{"formula": "pyrochlore-type indium disilicate", "case": "-1% biaxial strain in the (001) plane", "xc": "PBEsol", "remark": "doubtful", "hole mass (harmonic mean over directions) [m_e]": 1.563}